First-principles data

Q: What does optB88-vdW give for HfFe4Pd (space group F-43m)?
A: The magnetic moment per atom is 1.41 μB/atom.